Relaxed structures from a DFT study of these cases:
- a 2-atom Zn cluster on bare GaAs(110)
- a single Zn adatom on bare GaAs(110)
- a 3-atom Zn cluster on bare GaAs(110)
- a 4-atom Zn cluster on bare GaAs(110)
- a 5-atom Zn cluster on bare GaAs(110)
- a 6-atom Zn cluster on bare GaAs(110)

They can include metastable forms and reference structures, such as a clean host or a free molecule. Learned potentials proposed many of the starting structures, and made any amorphous part.

A slab (As30Ga30Zn4), relaxed in r2SCAN+rVV10 with the first 24 atoms held:
64
Lattice="11.9803 0 0 0 11.2952 0 0 0 27" pbc="T T F"
As 1.997 1.584 2
As 5.99 1.584 2
As 9.984 1.584 2
As 1.997 7.231 2
As 5.99 7.231 2
As 9.984 7.231 2
Ga 0 0.396 2.671
Ga 3.993 0.396 2.671
Ga 7.987 0.396 2.671
Ga 0 6.044 2.671
Ga 3.993 6.044 2.671
Ga 7.987 6.044 2.671
Ga 1.997 2.787 4.159
Ga 5.99 2.787 4.159
Ga 9.984 2.787 4.159
As 0 4.21 4.238
As 3.993 4.21 4.238
As 7.987 4.21 4.238
Ga 1.997 8.434 4.159
Ga 5.99 8.434 4.159
Ga 9.984 8.434 4.159
As 0 9.858 4.238
As 3.993 9.858 4.238
As 7.987 9.858 4.238
Ga 0.04 0.03 6.206
As 2.033 1.439 6.241
As 5.988 1.442 6.239
As 9.981 1.398 6.193
Ga 0.01 5.638 6.235
Ga 7.957 5.655 6.234
As 1.993 7.081 6.242
As 5.967 7.082 6.249
As 9.978 7.054 6.192
Ga 7.962 11.288 6.231
Ga 3.98 5.627 6.257
Ga 4.012 11.268 6.26
Ga 10.052 8.524 8.135
Ga 9.934 2.785 8.2
As 11.971 4.161 8.198
As 7.993 4.283 8.238
As 7.977 9.848 8.23
As 0.014 9.983 8.21
Ga 6.013 2.827 8.295
As 3.964 4.181 8.26
Ga 1.959 8.501 8.265
As 4.022 9.839 8.281
Ga 1.963 2.7 8.376
Ga 6.019 8.357 8.374
Ga 3.917 0.396 9.845
Ga 7.846 0.395 9.782
Ga 0.058 5.89 9.864
Ga 4.107 5.992 9.853
As 10.043 7.294 10.241
As 9.917 1.508 10.324
Ga 8.062 5.71 10.305
Ga 11.978 11.285 10.343
As 2.043 7.187 10.388
As 5.919 1.62 10.47
As 1.918 1.53 10.555
As 6.076 7.172 10.563
Zn 9.28 3.7 11.269
Zn 11.296 9.179 11.416
Zn 11.021 5.288 12.158
Zn 0.483 7.344 12.647

A slab (As30Ga30Zn4), relaxed in r2SCAN+rVV10 with the first 24 atoms held:
64
Lattice="11.9803 0 0 0 11.2952 0 0 0 27" pbc="T T F"
As 1.997 1.584 2
As 5.99 1.584 2
As 9.984 1.584 2
As 1.997 7.231 2
As 5.99 7.231 2
As 9.984 7.231 2
Ga 0 0.396 2.671
Ga 3.993 0.396 2.671
Ga 7.987 0.396 2.671
Ga 0 6.044 2.671
Ga 3.993 6.044 2.671
Ga 7.987 6.044 2.671
Ga 1.997 2.787 4.159
Ga 5.99 2.787 4.159
Ga 9.984 2.787 4.159
As 0 4.21 4.238
As 3.993 4.21 4.238
As 7.987 4.21 4.238
Ga 1.997 8.434 4.159
Ga 5.99 8.434 4.159
Ga 9.984 8.434 4.159
As 0 9.858 4.238
As 3.993 9.858 4.238
As 7.987 9.858 4.238
Ga 0.039 0.031 6.206
As 2.032 1.44 6.241
As 5.988 1.442 6.239
As 9.981 1.398 6.194
Ga 0.01 5.638 6.234
Ga 7.957 5.655 6.234
As 1.993 7.081 6.242
As 5.967 7.082 6.249
As 9.977 7.054 6.192
Ga 7.962 11.288 6.231
Ga 3.98 5.627 6.257
Ga 4.012 11.268 6.26
Ga 10.052 8.524 8.136
Ga 9.932 2.786 8.2
As 11.971 4.16 8.197
As 7.993 4.285 8.239
As 7.978 9.85 8.231
As 0.015 9.983 8.21
Ga 6.013 2.828 8.295
As 3.964 4.181 8.26
Ga 1.959 8.501 8.266
As 4.022 9.839 8.28
Ga 1.963 2.7 8.376
Ga 6.02 8.358 8.374
Ga 3.918 0.396 9.844
Ga 7.847 0.397 9.783
Ga 0.057 5.891 9.861
Ga 4.109 5.992 9.851
As 10.044 7.294 10.243
As 9.918 1.51 10.325
Ga 8.062 5.709 10.309
Ga 11.977 11.285 10.343
As 2.043 7.185 10.388
As 5.919 1.621 10.47
As 1.918 1.53 10.555
As 6.077 7.172 10.562
Zn 9.286 3.706 11.272
Zn 11.299 9.18 11.418
Zn 11.039 5.288 12.165
Zn 0.492 7.351 12.648

A slab (As30Ga30Zn4), relaxed in r2SCAN+rVV10 with the first 24 atoms held:
64
Lattice="11.9803 0 0 0 11.2952 0 0 0 27" pbc="T T F"
As 1.997 1.584 2
As 5.99 1.584 2
As 9.984 1.584 2
As 1.997 7.231 2
As 5.99 7.231 2
As 9.984 7.231 2
Ga 0 0.396 2.671
Ga 3.993 0.396 2.671
Ga 7.987 0.396 2.671
Ga 0 6.044 2.671
Ga 3.993 6.044 2.671
Ga 7.987 6.044 2.671
Ga 1.997 2.787 4.159
Ga 5.99 2.787 4.159
Ga 9.984 2.787 4.159
As 0 4.21 4.238
As 3.993 4.21 4.238
As 7.987 4.21 4.238
Ga 1.997 8.434 4.159
Ga 5.99 8.434 4.159
Ga 9.984 8.434 4.159
As 0 9.858 4.238
As 3.993 9.858 4.238
As 7.987 9.858 4.238
Ga 3.98 0.064 6.186
Ga 7.999 0.063 6.185
As 5.99 1.457 6.215
Ga 3.968 5.625 6.238
Ga 8.013 5.625 6.238
As 1.971 7.044 6.224
As 5.99 7.024 6.196
As 10.01 7.044 6.225
Ga -0.001 11.293 6.237
As 1.974 1.461 6.253
As 10.005 1.462 6.254
Ga 0 5.548 6.329
As 4.002 9.903 8.123
As 7.981 9.903 8.123
As 3.948 4.169 8.233
As 8.032 4.171 8.234
Ga 2.013 8.445 8.239
Ga 9.968 8.444 8.241
Ga 5.991 8.464 8.162
As 0.001 9.853 8.236
Ga 5.991 2.799 8.273
Ga 1.892 2.776 8.373
Ga 10.088 2.777 8.374
As 0 4.343 8.461
Ga 3.95 6.028 9.746
Ga 8.031 6.03 9.748
Ga 0.001 0.355 9.861
Ga 4.016 0.179 10.019
Ga 7.966 0.181 10.018
As 5.989 7.171 10.338
As 5.991 1.594 10.421
As 2.018 1.503 10.519
As 9.964 1.504 10.519
As 2.104 7.356 10.464
As 9.878 7.357 10.466
Ga 0.001 5.462 10.996
Zn 3.802 9.035 11.012
Zn 8.182 9.039 11.015
Zn 5.991 10.185 11.477
Zn 5.972 0.629 13.257

A slab (As30Ga30Zn4), relaxed in PBEsol with the first 24 atoms held:
64
Lattice="11.9803 0 0 0 11.2952 0 0 0 27" pbc="T T F"
As 1.997 1.584 2
As 5.99 1.584 2
As 9.984 1.584 2
As 1.997 7.231 2
As 5.99 7.231 2
As 9.984 7.231 2
Ga 0 0.396 2.671
Ga 3.993 0.396 2.671
Ga 7.987 0.396 2.671
Ga 0 6.044 2.671
Ga 3.993 6.044 2.671
Ga 7.987 6.044 2.671
Ga 1.997 2.787 4.159
Ga 5.99 2.787 4.159
Ga 9.984 2.787 4.159
As 0 4.21 4.238
As 3.993 4.21 4.238
As 7.987 4.21 4.238
Ga 1.997 8.434 4.159
Ga 5.99 8.434 4.159
Ga 9.984 8.434 4.159
As 0 9.858 4.238
As 3.993 9.858 4.238
As 7.987 9.858 4.238
Ga 0.042 0.039 6.201
As 2.038 1.446 6.246
As 5.988 1.448 6.245
As 9.98 1.403 6.199
Ga 0.01 5.64 6.238
Ga 7.956 5.659 6.234
As 1.992 7.087 6.247
As 9.979 7.059 6.198
Ga 7.962 11.29 6.235
Ga 3.979 5.631 6.259
As 5.966 7.088 6.252
Ga 4.015 11.268 6.264
Ga 9.929 2.781 8.219
As 11.972 4.157 8.204
As 7.995 4.292 8.248
Ga 10.06 8.522 8.154
As 7.979 9.844 8.234
As 0.018 9.996 8.216
Ga 6.017 2.83 8.305
As 3.966 4.189 8.267
Ga 1.954 8.496 8.281
As 4.022 9.836 8.287
Ga 1.972 2.702 8.385
Ga 6.018 8.351 8.385
Ga 3.926 0.409 9.835
Ga 7.841 0.402 9.775
Ga 0.062 5.914 9.847
Ga 4.1 6.018 9.85
Ga 0.018 0.021 10.333
As 9.918 1.507 10.348
Ga 8.05 5.718 10.314
As 10.044 7.298 10.272
As 2.034 7.213 10.425
As 5.923 1.638 10.487
As 1.934 1.554 10.576
As 6.074 7.189 10.585
Zn 9.274 3.713 11.248
Zn 11.344 9.194 11.376
Zn 11.012 5.277 12.15
Zn 0.425 7.336 12.664

A slab (As30Ga30Zn4), relaxed in rev-vdW-DF2 with the first 24 atoms held:
64
Lattice="11.9803 0 0 0 11.2952 0 0 0 27" pbc="T T F"
As 1.997 1.584 2
As 5.99 1.584 2
As 9.984 1.584 2
As 1.997 7.231 2
As 5.99 7.231 2
As 9.984 7.231 2
Ga 0 0.396 2.671
Ga 3.993 0.396 2.671
Ga 7.987 0.396 2.671
Ga 0 6.044 2.671
Ga 3.993 6.044 2.671
Ga 7.987 6.044 2.671
Ga 1.997 2.787 4.159
Ga 5.99 2.787 4.159
Ga 9.984 2.787 4.159
As 0 4.21 4.238
As 3.993 4.21 4.238
As 7.987 4.21 4.238
Ga 1.997 8.434 4.159
Ga 5.99 8.434 4.159
Ga 9.984 8.434 4.159
As 0 9.858 4.238
As 3.993 9.858 4.238
As 7.987 9.858 4.238
Ga 0.036 0.021 6.249
As 9.981 1.415 6.244
As 9.98 7.067 6.242
As 2.032 1.453 6.287
As 5.987 1.454 6.285
Ga 0.009 5.627 6.277
Ga 3.981 5.619 6.296
Ga 7.958 5.646 6.275
As 1.994 7.091 6.281
As 5.966 7.093 6.29
Ga 4.011 11.262 6.3
Ga 7.964 11.28 6.274
Ga 9.926 2.772 8.31
As 3.964 4.202 8.344
As 11.972 4.168 8.285
As 7.991 4.303 8.324
Ga 10.057 8.487 8.262
As 7.979 9.838 8.3
As 0.016 9.988 8.296
Ga 6.016 2.819 8.388
Ga 1.956 8.473 8.361
As 4.019 9.846 8.354
Ga 1.971 2.694 8.464
Ga 6.012 8.339 8.463
Ga 7.851 0.366 9.91
Ga 3.933 0.392 9.976
Ga 0.07 5.929 9.962
Ga 4.073 6.015 9.988
Ga 0.037 0.01 10.445
Ga 8.014 5.703 10.437
As 10.036 7.271 10.421
As 9.929 1.501 10.472
As 5.937 1.646 10.62
As 2.024 7.253 10.574
As 1.939 1.579 10.706
As 6.058 7.216 10.713
Zn 9.145 3.686 11.457
Zn 11.352 9.188 11.555
Zn 11.21 5.034 12.354
Zn 0.338 7.364 13.109

A slab (As30Ga30Zn4), relaxed in PBEsol with the first 24 atoms held:
64
Lattice="11.9803 0 0 0 11.2952 0 0 0 27" pbc="T T F"
As 1.997 1.584 2
As 5.99 1.584 2
As 9.984 1.584 2
As 1.997 7.231 2
As 5.99 7.231 2
As 9.984 7.231 2
Ga 0 0.396 2.671
Ga 3.993 0.396 2.671
Ga 7.987 0.396 2.671
Ga 0 6.044 2.671
Ga 3.993 6.044 2.671
Ga 7.987 6.044 2.671
Ga 1.997 2.787 4.159
Ga 5.99 2.787 4.159
Ga 9.984 2.787 4.159
As 0 4.21 4.238
As 3.993 4.21 4.238
As 7.987 4.21 4.238
Ga 1.997 8.434 4.159
Ga 5.99 8.434 4.159
Ga 9.984 8.434 4.159
As 0 9.858 4.238
As 3.993 9.858 4.238
As 7.987 9.858 4.238
Ga 3.98 0.068 6.185
Ga 8 0.068 6.185
As 5.99 1.461 6.218
Ga 3.968 5.629 6.24
Ga 8.012 5.629 6.24
As 1.969 7.048 6.227
As 5.99 7.03 6.205
As 10.011 7.048 6.227
Ga 0 11.294 6.24
As 1.972 1.468 6.26
As 10.008 1.468 6.26
Ga 0 5.548 6.33
As 4.001 9.907 8.133
As 7.98 9.906 8.133
As 3.946 4.165 8.233
As 8.034 4.165 8.233
Ga 5.99 8.46 8.187
As 0 9.853 8.242
Ga 5.99 2.796 8.28
Ga 2.016 8.442 8.252
Ga 9.965 8.442 8.251
Ga 1.887 2.771 8.388
Ga 10.093 2.771 8.388
As 0 4.351 8.472
Ga 3.95 6.036 9.739
Ga 8.03 6.036 9.74
Ga 0 0.365 9.859
Ga 4.014 0.193 10.026
Ga 7.966 0.194 10.025
As 5.99 1.613 10.446
As 5.99 7.182 10.376
As 2.015 1.516 10.542
As 9.966 1.516 10.542
As 2.106 7.364 10.484
As 9.876 7.364 10.483
Ga 0 5.511 10.97
Zn 3.832 9.03 10.985
Zn 8.15 9.03 10.982
Zn 5.991 10.197 11.461
Zn 6.005 0.658 13.205

A slab (As30Ga30Zn4), relaxed in rev-vdW-DF2 with the first 24 atoms held:
64
Lattice="11.9803 0 0 0 11.2952 0 0 0 27" pbc="T T F"
As 1.997 1.584 2
As 5.99 1.584 2
As 9.984 1.584 2
As 1.997 7.231 2
As 5.99 7.231 2
As 9.984 7.231 2
Ga 0 0.396 2.671
Ga 3.993 0.396 2.671
Ga 7.987 0.396 2.671
Ga 0 6.044 2.671
Ga 3.993 6.044 2.671
Ga 7.987 6.044 2.671
Ga 1.997 2.787 4.159
Ga 5.99 2.787 4.159
Ga 9.984 2.787 4.159
As 0 4.21 4.238
As 3.993 4.21 4.238
As 7.987 4.21 4.238
Ga 1.997 8.434 4.159
Ga 5.99 8.434 4.159
Ga 9.984 8.434 4.159
As 0 9.858 4.238
As 3.993 9.858 4.238
As 7.987 9.858 4.238
Ga 3.982 0.046 6.234
Ga 7.998 0.046 6.234
As 5.99 7.043 6.25
As 1.973 1.47 6.296
As 5.99 1.465 6.256
As 10.007 1.47 6.296
Ga 3.969 5.62 6.279
Ga 8.011 5.62 6.279
As 1.97 7.06 6.27
As 10.01 7.06 6.27
Ga 0 11.283 6.276
Ga 0 5.545 6.367
As 4.001 9.905 8.229
As 7.98 9.905 8.228
As 3.944 4.167 8.298
As 8.037 4.167 8.297
Ga 2.01 8.423 8.35
Ga 5.99 8.431 8.297
As 0 9.864 8.317
Ga 5.99 2.773 8.366
Ga 9.972 8.422 8.35
Ga 1.882 2.768 8.454
Ga 10.099 2.768 8.454
As 0 4.369 8.542
Ga 3.939 6.002 9.884
Ga 8.043 6.002 9.884
Ga 0.001 0.355 9.994
Ga 4.01 0.217 10.125
Ga 7.972 0.218 10.124
As 5.991 7.148 10.511
As 5.991 1.638 10.583
As 2.072 7.351 10.617
As 9.91 7.35 10.617
As 2.011 1.551 10.668
As 9.97 1.551 10.668
Ga 0.001 5.389 11.146
Zn 3.77 9.052 11.215
Zn 8.21 9.05 11.214
Zn 5.99 10.198 11.655
Zn 5.991 0.511 13.681

A slab (As30Ga30Zn5), relaxed in r2SCAN+rVV10 with the first 24 atoms held:
65
Lattice="11.9803 0 0 0 11.2952 0 0 0 27" pbc="T T F"
As 1.997 1.584 2
As 5.99 1.584 2
As 9.984 1.584 2
As 1.997 7.231 2
As 5.99 7.231 2
As 9.984 7.231 2
Ga 0 0.396 2.671
Ga 3.993 0.396 2.671
Ga 7.987 0.396 2.671
Ga 0 6.044 2.671
Ga 3.993 6.044 2.671
Ga 7.987 6.044 2.671
Ga 1.997 2.787 4.159
Ga 5.99 2.787 4.159
Ga 9.984 2.787 4.159
As 0 4.21 4.238
As 3.993 4.21 4.238
As 7.987 4.21 4.238
Ga 1.997 8.434 4.159
Ga 5.99 8.434 4.159
Ga 9.984 8.434 4.159
As 0 9.858 4.238
As 3.993 9.858 4.238
As 7.987 9.858 4.238
As 1.997 1.399 6.22
As 5.998 1.38 6.188
As 9.976 1.391 6.216
Ga 0.021 5.714 6.171
Ga 3.997 5.661 6.235
Ga 7.979 5.672 6.221
As 2.023 7.116 6.23
As 9.978 7.087 6.236
Ga 3.993 11.265 6.249
Ga 11.971 11.261 6.246
As 5.987 7.109 6.253
Ga 7.995 11.232 6.305
Ga 6.012 2.824 8.139
As 11.97 4.297 8.103
Ga 1.956 2.857 8.193
Ga 9.988 2.86 8.172
As 3.991 4.23 8.232
As 7.989 4.255 8.188
As 11.955 9.774 8.233
Ga 2.019 8.41 8.349
As 4.005 9.875 8.285
Ga 9.953 8.325 8.373
Ga 6.032 8.392 8.393
As 8.017 9.847 8.371
Ga 11.973 0.328 9.734
Ga 3.902 0.47 9.813
Ga 3.962 6.055 9.844
Ga 0.081 5.714 10.11
As 6.015 1.522 10.22
Ga 7.868 5.626 10.244
As 10.091 1.678 10.346
As 1.87 1.648 10.409
As 9.9 7.054 10.536
As 1.963 7.214 10.489
As 5.971 7.18 10.522
Ga 7.941 11.134 10.498
Zn 11.852 3.396 11.057
Zn 7.038 3.468 11.269
Zn 10.441 5.205 12.103
Zn 8.284 1.134 12.509
Zn 9.053 3.424 12.746

A slab (As30Ga30Zn5), relaxed in r2SCAN+rVV10 with the first 24 atoms held:
65
Lattice="11.9803 0 0 0 11.2952 0 0 0 27" pbc="T T F"
As 1.997 1.584 2
As 5.99 1.584 2
As 9.984 1.584 2
As 1.997 7.231 2
As 5.99 7.231 2
As 9.984 7.231 2
Ga 0 0.396 2.671
Ga 3.993 0.396 2.671
Ga 7.987 0.396 2.671
Ga 0 6.044 2.671
Ga 3.993 6.044 2.671
Ga 7.987 6.044 2.671
Ga 1.997 2.787 4.159
Ga 5.99 2.787 4.159
Ga 9.984 2.787 4.159
As 0 4.21 4.238
As 3.993 4.21 4.238
As 7.987 4.21 4.238
Ga 1.997 8.434 4.159
Ga 5.99 8.434 4.159
Ga 9.984 8.434 4.159
As 0 9.858 4.238
As 3.993 9.858 4.238
As 7.987 9.858 4.238
Ga 0.009 0.008 6.244
Ga 3.98 0.012 6.238
Ga 7.991 0.039 6.213
As 5.982 1.45 6.229
Ga 3.97 5.626 6.235
Ga 8.01 5.642 6.227
As 5.988 7.027 6.197
As 10.023 7.038 6.204
As 1.993 7.069 6.225
As 1.996 1.455 6.258
As 9.996 1.455 6.256
Ga 0.033 5.598 6.259
As 7.972 9.851 8.12
As 7.992 4.235 8.244
Ga 5.952 8.472 8.161
Ga 9.971 8.476 8.179
As 0.01 9.87 8.241
As 3.991 9.908 8.209
Ga 5.982 2.839 8.274
As 0.026 4.186 8.301
As 3.96 4.218 8.26
Ga 2.023 8.473 8.252
Ga 2.036 2.671 8.438
Ga 9.986 2.77 8.375
Ga 0.057 6.068 9.811
Ga 3.876 6.077 9.79
Ga 7.9 6.075 9.784
Ga 0.078 0.356 9.902
Ga 8.023 11.196 10.13
As 6.019 1.414 10.215
Ga 4.076 11.16 10.335
As 9.96 1.433 10.45
As 9.926 7.24 10.369
As 5.898 7.292 10.388
As 1.964 7.345 10.493
As 2.123 1.421 10.574
Zn 8.913 9.172 11.6
Zn 5.566 9.61 11.595
Zn 6.796 0.726 12.425
Zn 9.187 0.084 12.79
Zn 7.374 9.752 13.396

A slab (As30Ga30Zn5), relaxed in r2SCAN+rVV10 with the first 24 atoms held:
65
Lattice="11.9803 0 0 0 11.2952 0 0 0 27" pbc="T T F"
As 1.997 1.584 2
As 5.99 1.584 2
As 9.984 1.584 2
As 1.997 7.231 2
As 5.99 7.231 2
As 9.984 7.231 2
Ga 0 0.396 2.671
Ga 3.993 0.396 2.671
Ga 7.987 0.396 2.671
Ga 0 6.044 2.671
Ga 3.993 6.044 2.671
Ga 7.987 6.044 2.671
Ga 1.997 2.787 4.159
Ga 5.99 2.787 4.159
Ga 9.984 2.787 4.159
As 0 4.21 4.238
As 3.993 4.21 4.238
As 7.987 4.21 4.238
Ga 1.997 8.434 4.159
Ga 5.99 8.434 4.159
Ga 9.984 8.434 4.159
As 0 9.858 4.238
As 3.993 9.858 4.238
As 7.987 9.858 4.238
Ga 3.969 0.022 6.229
Ga 7.985 0.046 6.188
As 5.975 1.439 6.223
As 9.993 1.454 6.242
Ga 8.002 5.629 6.237
As 5.99 7.026 6.187
As 10.006 7.046 6.208
As 1.998 7.073 6.243
Ga 11.976 11.293 6.245
As 1.973 1.456 6.26
Ga 0.022 5.611 6.267
Ga 3.979 5.614 6.25
As 7.958 9.879 8.12
Ga 5.977 8.421 8.179
Ga 9.937 8.444 8.212
As 4.009 9.892 8.199
Ga 6.077 2.786 8.282
Ga 9.94 2.8 8.326
As 4.003 4.152 8.251
As 11.974 4.232 8.329
As 7.995 4.288 8.255
Ga 2.005 8.493 8.27
As 11.952 9.877 8.258
Ga 2.004 2.727 8.407
Ga 3.882 6.007 9.766
Ga 0.06 0.413 9.868
Ga 0.012 6.136 9.87
Ga 8.05 0.124 10.017
Ga 4.103 0.066 10.199
As 5.957 7.117 10.304
As 6.08 1.535 10.425
Ga 8.007 5.578 10.381
As 9.848 7.241 10.378
As 9.978 1.558 10.464
As 2.011 7.325 10.486
As 2.098 1.488 10.558
Zn 5.096 9.228 11.247
Zn 8.502 9.236 11.196
Zn 7.939 3.748 11.966
Zn 6.554 10.807 12.505
Zn 7.283 1.74 13.031

A slab (As30Ga30Zn5), relaxed in r2SCAN+rVV10 with the first 24 atoms held:
65
Lattice="11.9803 0 0 0 11.2952 0 0 0 27" pbc="T T F"
As 1.997 1.584 2
As 5.99 1.584 2
As 9.984 1.584 2
As 1.997 7.231 2
As 5.99 7.231 2
As 9.984 7.231 2
Ga 0 0.396 2.671
Ga 3.993 0.396 2.671
Ga 7.987 0.396 2.671
Ga 0 6.044 2.671
Ga 3.993 6.044 2.671
Ga 7.987 6.044 2.671
Ga 1.997 2.787 4.159
Ga 5.99 2.787 4.159
Ga 9.984 2.787 4.159
As 0 4.21 4.238
As 3.993 4.21 4.238
As 7.987 4.21 4.238
Ga 1.997 8.434 4.159
Ga 5.99 8.434 4.159
Ga 9.984 8.434 4.159
As 0 9.858 4.238
As 3.993 9.858 4.238
As 7.987 9.858 4.238
As 2.02 1.399 6.208
As 5.992 1.425 6.244
As 9.985 1.378 6.187
Ga 3.988 5.647 6.244
Ga 7.962 5.671 6.228
Ga 11.978 5.694 6.187
As 2.006 7.102 6.243
As 9.968 7.087 6.225
Ga 0.017 11.276 6.238
As 5.966 7.104 6.26
Ga 4.017 11.258 6.267
Ga 7.974 11.262 6.25
As 11.952 4.232 8.118
Ga 1.951 2.798 8.211
Ga 9.97 2.775 8.177
As 8.003 4.246 8.199
Ga 6 2.846 8.27
As 3.967 4.229 8.257
Ga 1.953 8.447 8.327
Ga 10.069 8.433 8.287
As 7.996 9.802 8.253
As 0.009 9.935 8.256
As 3.987 9.88 8.329
Ga 5.998 8.373 8.408
Ga 7.871 0.361 9.769
Ga 4.004 0.488 9.871
Ga 4.055 6.059 9.868
Ga 0.061 5.772 10.014
Ga 8.1 5.711 10.201
As 9.946 1.471 10.302
As 1.862 1.597 10.378
As 10.075 7.183 10.43
Ga 0.018 11.233 10.376
As 6 1.679 10.488
As 1.992 7.203 10.464
As 6.092 7.133 10.558
Zn 0.524 3.599 11.198
Zn 9.112 3.586 11.249
Zn 11.942 9.401 11.963
Zn 10.544 5.178 12.522
Zn 11.299 7.397 13.043

A slab (As30Ga30Zn5), relaxed in r2SCAN+rVV10 with the first 24 atoms held:
65
Lattice="11.9803 0 0 0 11.2952 0 0 0 27" pbc="T T F"
As 1.997 1.584 2
As 5.99 1.584 2
As 9.984 1.584 2
As 1.997 7.231 2
As 5.99 7.231 2
As 9.984 7.231 2
Ga 0 0.396 2.671
Ga 3.993 0.396 2.671
Ga 7.987 0.396 2.671
Ga 0 6.044 2.671
Ga 3.993 6.044 2.671
Ga 7.987 6.044 2.671
Ga 1.997 2.787 4.159
Ga 5.99 2.787 4.159
Ga 9.984 2.787 4.159
As 0 4.21 4.238
As 3.993 4.21 4.238
As 7.987 4.21 4.238
Ga 1.997 8.434 4.159
Ga 5.99 8.434 4.159
Ga 9.984 8.434 4.159
As 0 9.858 4.238
As 3.993 9.858 4.238
As 7.987 9.858 4.238
Ga 11.967 0.001 6.222
As 1.999 1.395 6.206
As 5.974 1.425 6.243
As 9.95 1.394 6.207
Ga 0.002 5.689 6.188
Ga 4.03 5.663 6.223
As 2.019 7.075 6.215
As 9.978 7.101 6.241
Ga 8.001 5.638 6.255
As 6.018 7.102 6.261
Ga 3.992 11.255 6.261
Ga 7.947 11.263 6.259
As 0.03 4.218 8.106
Ga 2.042 2.816 8.192
Ga 10.053 2.756 8.231
As 3.996 4.289 8.206
As 11.974 9.937 8.226
Ga 5.973 2.852 8.264
As 8.027 4.206 8.271
Ga 1.891 8.4 8.279
Ga 10.011 8.469 8.308
As 3.953 9.816 8.289
As 7.972 9.874 8.306
Ga 5.953 8.379 8.403
Ga 4.113 0.403 9.798
Ga 7.977 0.449 9.862
Ga 7.884 6.058 9.853
Ga 11.832 5.682 10.05
Ga 3.959 5.614 10.323
As 10.152 1.477 10.401
As 2.069 1.578 10.354
As 1.851 7.103 10.408
As 9.953 7.194 10.423
Ga 0.13 11.23 10.356
As 6.017 1.687 10.488
As 5.88 7.159 10.565
Zn 11.234 3.588 11.203
Zn 0.564 9.084 11.446
Zn 2.813 3.712 11.469
Zn 1.161 5.114 12.707
Zn 11.773 7.227 12.925

A slab (As30Ga30Zn5), relaxed in PBEsol with the first 24 atoms held:
65
Lattice="11.9803 0 0 0 11.2952 0 0 0 27" pbc="T T F"
As 1.997 1.584 2
As 5.99 1.584 2
As 9.984 1.584 2
As 1.997 7.231 2
As 5.99 7.231 2
As 9.984 7.231 2
Ga 0 0.396 2.671
Ga 3.993 0.396 2.671
Ga 7.987 0.396 2.671
Ga 0 6.044 2.671
Ga 3.993 6.044 2.671
Ga 7.987 6.044 2.671
Ga 1.997 2.787 4.159
Ga 5.99 2.787 4.159
Ga 9.984 2.787 4.159
As 0 4.21 4.238
As 3.993 4.21 4.238
As 7.987 4.21 4.238
Ga 1.997 8.434 4.159
Ga 5.99 8.434 4.159
Ga 9.984 8.434 4.159
As 0 9.858 4.238
As 3.993 9.858 4.238
As 7.987 9.858 4.238
Ga 3.964 0.026 6.229
Ga 11.975 0 6.248
Ga 7.986 0.052 6.187
As 5.972 1.442 6.228
As 9.995 1.461 6.249
Ga 8.005 5.637 6.234
As 5.989 7.03 6.193
As 1.998 7.082 6.25
As 10.011 7.053 6.214
As 1.97 1.464 6.265
Ga 0.026 5.612 6.272
Ga 3.978 5.617 6.254
As 7.956 9.878 8.12
Ga 5.974 8.417 8.196
Ga 9.938 8.44 8.23
As 4.013 9.9 8.209
Ga 6.079 2.784 8.292
Ga 9.94 2.798 8.341
As 4.003 4.151 8.255
As 11.973 4.237 8.339
As 7.997 4.292 8.256
Ga 2.007 8.498 8.281
As 11.949 9.883 8.269
Ga 1.999 2.726 8.419
Ga 3.88 6.022 9.759
Ga 0.055 0.433 9.869
Ga 0.026 6.159 9.867
Ga 8.04 0.141 10
Ga 4.096 0.088 10.198
As 5.964 7.119 10.327
Ga 8.018 5.592 10.37
As 9.857 7.255 10.409
As 6.079 1.556 10.458
As 9.963 1.569 10.494
As 2.025 7.354 10.507
As 2.094 1.507 10.582
Zn 5.093 9.243 11.228
Zn 8.454 9.233 11.17
Zn 7.998 3.706 11.894
Zn 6.544 10.811 12.491
Zn 7.369 1.713 13.011

A slab (As30Ga30Zn5), relaxed in rev-vdW-DF2 with the first 24 atoms held:
65
Lattice="11.9803 0 0 0 11.2952 0 0 0 27" pbc="T T F"
As 1.997 1.584 2
As 5.99 1.584 2
As 9.984 1.584 2
As 1.997 7.231 2
As 5.99 7.231 2
As 9.984 7.231 2
Ga 0 0.396 2.671
Ga 3.993 0.396 2.671
Ga 7.987 0.396 2.671
Ga 0 6.044 2.671
Ga 3.993 6.044 2.671
Ga 7.987 6.044 2.671
Ga 1.997 2.787 4.159
Ga 5.99 2.787 4.159
Ga 9.984 2.787 4.159
As 0 4.21 4.238
As 3.993 4.21 4.238
As 7.987 4.21 4.238
Ga 1.997 8.434 4.159
Ga 5.99 8.434 4.159
Ga 9.984 8.434 4.159
As 0 9.858 4.238
As 3.993 9.858 4.238
As 7.987 9.858 4.238
Ga 7.981 0.027 6.238
As 5.985 7.05 6.243
Ga 3.97 0.007 6.269
As 5.974 1.448 6.271
As 1.975 1.462 6.3
As 9.992 1.458 6.28
Ga 0.025 5.611 6.302
Ga 3.981 5.608 6.292
Ga 7.997 5.634 6.268
As 2 7.093 6.29
As 10.007 7.066 6.262
Ga 11.976 11.281 6.289
As 7.955 9.88 8.218
As 4.016 4.155 8.325
As 7.99 4.297 8.317
Ga 5.972 8.406 8.305
Ga 9.934 8.419 8.338
As 4.011 9.915 8.29
As 11.946 9.889 8.349
Ga 6.082 2.748 8.398
Ga 9.942 2.797 8.393
As 0.004 4.234 8.385
Ga 2.011 8.486 8.37
Ga 2.008 2.718 8.482
Ga 3.902 5.994 9.907
Ga 0.063 0.426 10.006
Ga 0.042 6.11 9.995
Ga 8.019 0.126 10.14
Ga 4.059 0.075 10.332
Ga 8.024 5.577 10.468
As 5.975 7.134 10.487
As 6.069 1.56 10.617
As 9.95 1.591 10.584
As 9.883 7.237 10.552
As 2.032 7.348 10.639
As 2.089 1.555 10.711
Zn 8.547 9.294 11.434
Zn 4.998 9.255 11.47
Zn 8.091 3.599 11.927
Zn 6.477 10.78 12.872
Zn 7.476 1.718 13.346
